Simulation summary

Q: What does GGA-PBEsol give for hexagonal AuCu6Ge (P-6m2, hexagonal)?
A: The density of states within about 0.2 eV of the Fermi energy is 0.338 states/eV per atom, the G_Hill is 48.72 GPa, the modulus of elasticity (Hill average) is 132.6 GPa, the elastic constant C11 is 232.3 GPa, the elastic constant C12 is 137.2 GPa and the elastic constant C13 is 111.5 GPa.

Q: What does HSE06+D3 give for rhombohedral Cu2SnBr6 (R-3, rhombohedral)?
A: The lowest zone-centre optic mode frequency (negative when imaginary) is 42.84 cm⁻¹.